DFT results

optB88-vdW//rev-vdW-DF2 gives CH2C(OH)CHCO adsorbed on the Rh(100) surface (remark: the same calculation in rev-vdW-DF2 missed its lab check on binding energies) a harmonic free energy of adsorption at 10 Pa (200 °C) of -1.83 eV, a harmonic free energy of adsorption at 10 Pa (300 °C) of -1.51 eV and a harmonic free energy of adsorption at 10 Pa (400 °C) of -1.19 eV.

optB88-vdW//rev-vdW-DF2 gives Al(iPr-amd)(C2H5)2 adsorbed on Al-terminated NiAl(100) (iPr-amd: N,N'-diisopropylacetamidinate) (remark: the same calculation in rev-vdW-DF2 missed its lab check on binding energies; a bond is so stretched that an adsorbate may be little more than its pieces) a harmonic free energy of adsorption at 10 Pa (200 °C) of -0.55 eV, a harmonic free energy of adsorption at 10 Pa (300 °C) of -0.18 eV and a harmonic free energy of adsorption at 10 Pa (400 °C) of 0.19 eV.

optB88-vdW//rev-vdW-DF2 predicts that NO on η2-CuAl(001), Al/Cu termination, axes chosen so that b < c < a (remark: the same calculation in rev-vdW-DF2 missed its lab check on binding energies) has a harmonic free energy of adsorption at 10 Pa (200 °C) of -1.54 eV, a harmonic free energy of adsorption at 10 Pa (300 °C) of -1.28 eV and a harmonic free energy of adsorption at 10 Pa (400 °C) of -1.02 eV.

r2SCAN+rVV10//rev-vdW-DF2 gives Al(Me-amd)Cl2/Ni2Al3(10-11) (Al-terminated) (Me-amd: N,N'-dimethylacetamidinate) (remark: the same calculation in rev-vdW-DF2 missed its lab check on binding energies) a harmonic free energy of adsorption at 10 Pa (200 °C) of -1.16 eV, a harmonic free energy of adsorption at 10 Pa (300 °C) of -0.80 eV and a harmonic free energy of adsorption at 10 Pa (400 °C) of -0.45 eV.

r2SCAN+rVV10//rev-vdW-DF2 gives CH3C(CH3)O adsorbed on the Pt(111) surface (remark: the same calculation in rev-vdW-DF2 missed its lab check on binding energies) a harmonic free energy of adsorption at 10 Pa (200 °C) of 0.37 eV, a harmonic free energy of adsorption at 10 Pa (300 °C) of 0.62 eV and a harmonic free energy of adsorption at 10 Pa (400 °C) of 0.87 eV.

RPBE//rev-vdW-DF2 predicts that SiH2I2 adsorbed on the Si/Ti termination of Ti5Si3(0001) (remark: the same calculation in rev-vdW-DF2 missed its lab check on binding energies; the program warned about an electronic state; an adsorbate has partly split; some starts fell apart, so it may be short-lived) has a harmonic free energy of adsorption at 10 Pa (200 °C) of -0.54 eV, a harmonic free energy of adsorption at 10 Pa (300 °C) of -0.27 eV and a harmonic free energy of adsorption at 10 Pa (400 °C) of -0.01 eV.